DFT results

Sc2SiS [R-3m]
functional: DFT (PBEsol)
remark: without LO-TO splitting
ω_max(Γ): 382 cm⁻¹

rhombohedral Sc2BiTe [R-3m, rhombohedral]
functional: BEEF-vdW
Debye temperature (elastic): 240.0 K

monoclinic Ga2SeTe2 [Cm, monoclinic], Sb atom occupying a Te lattice site (SbTe), site fraction 1/14
functional: r2SCAN meta-GGA
substitution energy E_sub: 1.31 eV

NiTeO4 [P21/c], S substituting for O (next to 2 Ni and 1 Te), 1 in 24
functional: TM
calculated maximum gap around the Fermi energy: 0.277 eV
calculated highest occupied to lowest unoccupied eigenvalue gap: 0.277 eV

rhombohedral Sc8As3SeS4 [R-3m, rhombohedral], I atom occupying a S lattice site (IS) (site 1 of 2), site fraction 1/8
functional: HSE06 hybrid DFT
substitution energy E_sub: 3.63 eV

tetragonal AgHg2BSe4 [I-4, tetragonal]
functional: r2SCANh
calculated E_gap: 0.62 eV

tetragonal ScHf2Zr4Ti [P4/mmm, tetragonal], vanadium atom occupying a Ti lattice site, site fraction 1/4
functional: HSE06 hybrid DFT
density of states within about 0.4 eV of the Fermi energy: 1.007 states/eV per atom
largest atomic spin magnetic moment: 2.661 μB

orthorhombic NbRhSi [Pnma, orthorhombic], Pt atom occupying a Rh lattice site (PtRh), site fraction 1/8
functional: HSE06 hybrid DFT
density of states within about 0.4 eV of the Fermi energy: 0.254 states/eV per atom

orthorhombic MgIr2Sn2 [Pmmn, orthorhombic]
functional: HISS
density of states within about 0.4 eV of the Fermi energy: 0.304 states/eV per atom

rhombohedral CoI3 [R-3, rhombohedral], isolated sheet, number of layers: 1
functional: r2SCAN+rVV10
ionization potential: 5.75 eV

tetragonal CaIr2Zn4(101) [I4/mmm, tetragonal], thickness t = 4.1 Å
functional: r2SCAN+SOC
remark: doubtful: it includes the strain energy of another functional's geometry
specific surface energy: 1.43 J m-2

orthorhombic Ti2RuNiGe2 [Pmn21, orthorhombic]
functional: DFT (PBEsol)
density of states within about 0.4 eV of the Fermi energy: 0.685 states/eV per atom
G_VRH: 73.86 GPa
Hill Young's modulus EH: 194.8 GPa
Poisson's ratio νH in the Hill approximation: 0.319
speed of sound (longitudinal, polycrystalline): 5.978 km/s
transverse acoustic velocity vT in polycrystalline form: 3.082 km/s